{"compound": "wurtzite-derived BeSiN2", "method": "PBEsol", "lowest zone-center optical phonon frequency (negative if imaginary) [1/cm]": 287.4, "mean high-frequency relative permittivity": 4.599, "static refractive index n(0) averaged over directions": 2.144}